First-principles data

TiSiC2 (P3m1) was studied in PBE, where its C13 equals 103.6 GPa, its C33 equals 326.6 GPa, its C44 equals 45.67 GPa, its isotropic Poisson ratio (VRH) equals 0.311, its speed of sound (longitudinal, polycrystalline) equals 8.973 km/s and its isotropic aggregate VS equals 4.702 km/s.